DFT results

Within B3PW91, La3Y2ScO6 in C2/m (remark: doubtful: it includes the strain energy of another functional's geometry) is found to have an energy of mixing ΔE_mix (reference states: LaYO2 and LaScO2, both in space group R-3m) of 4.799 meV per atom.